Computed values

- BiNaSe₂ [No. 166], neutral Bi vacancy, μ_Bi at the Bi-rich limit: r2SCAN+rVV10 defect formation energy 3.8 eV
- AuCs₃I₂ [No. 164]: r2SCAN, without spin-orbit coupling, at 300 K DOS effective mass of electrons m_de 0.56 m_0, density of states effective mass of holes m_dh 8.64 m_0
- CuPd₂Ta [No. 123]: r2SCAN bulk modulus 192 GPa
- Be₃N₂(10-10) [No. 194]: r2SCAN+rVV10 ionization potential (semilocal DFT) 5.22 eV, electron affinity χ from a semilocal functional 1.25 eV
- KIr4Sb12 [Im-3]: r2SCAN+rVV10 computed band gap E_g 0.0 eV
- Ni₄ScLa [No. 216]: r2SCAN volume per atom 15 Å³/atom
- TaAsO₄ [No. 14]: r2SCAN formation energy from the elements -2.3 eV per atom
- cubic Laves phase Ir₂Ca: r2SCAN crystallographic density D_x 13.21 g cm⁻³, ΔE vs. competing phases 21 meV per atom, cohesion energy 5.97 eV per atom, D(E_F) 0.61 per eV per atom